| formula | space group | system | method | result |
|---|---|---|---|---|
| La₂IrAgGe₄ | Amm2 | 193Ir Mössbauer spectrum | r2SCAN | Ir Mössbauer isomer shift with respect to iridium metal 0.04 mm/s |
| Sc3IrGa5 | Amm2 | 193Ir Mössbauer spectrum | r2SCAN | Ir Mössbauer isomer shift with respect to iridium metal 0.03 mm/s |
| Co₄Ir | I4/m | 193Ir Mössbauer spectrum | r2SCAN | Ir Mössbauer isomer shift with respect to iridium metal 0.85 mm/s |
| CaIrAl₂ | Cmcm | 193Ir Mössbauer spectrum | r2SCAN | Ir Mössbauer isomer shift with respect to iridium metal 1.31 mm/s |
| MnRhIr₂ | I4/mmm | 193Ir Mössbauer spectrum | r2SCAN | Ir Mössbauer isomer shift with respect to iridium metal 0.60 mm/s |
| Sr₄IrIn | C2/c | 193Ir Mössbauer spectrum | r2SCAN | Ir Mössbauer isomer shift with respect to iridium metal 1.65 mm/s |
| HfZrCoIr | F-43m | 193Ir Mössbauer spectrum | r2SCAN | Ir Mössbauer isomer shift with respect to iridium metal 1.99 mm/s; quadrupolar splitting for Ir 0.00 mm/s |
| NiIr2Sn4 | R-3m | 193Ir Mössbauer spectrum | r2SCAN | Ir Mössbauer isomer shift with respect to iridium metal 0.16 mm/s |
| Ba₃Ir₂Ga₄ | C2/m | 193Ir Mössbauer spectrum | r2SCAN | Ir Mössbauer isomer shift with respect to iridium metal 0.36 mm/s |
| Ni6Ir2Si | C2/m | 193Ir Mössbauer spectrum | r2SCAN | Ir Mössbauer isomer shift with respect to iridium metal 0.39 mm/s |
| NbCoIrGa | I4̄m2 | 193Ir Mössbauer spectrum | r2SCAN | Ir Mössbauer isomer shift with respect to iridium metal 0.68 mm/s |
| CaAc₂IrO₆ | P2₁/c | 193Ir Mössbauer spectrum | r2SCAN | Ir Mössbauer isomer shift with respect to iridium metal -1.06 mm/s |
| Fe₂IrPd₂Pt₂ | C2/m | 193Ir Mössbauer spectrum | r2SCAN | Ir Mössbauer isomer shift with respect to iridium metal -0.05 mm/s |
| TmIrGe | Pnma | 193Ir Mössbauer spectrum | r2SCAN | Ir Mössbauer isomer shift with respect to iridium metal 0.01 mm/s |
| Rb₂LiIrH₆ | P3̄m1 | 193Ir Mössbauer spectrum | r2SCAN | Ir Mössbauer isomer shift with respect to iridium metal 0.21 mm/s |
| TaFe₂Ir | P4/mmm | 193Ir Mössbauer spectrum | r2SCAN | Ir Mössbauer isomer shift with respect to iridium metal 1.35 mm/s |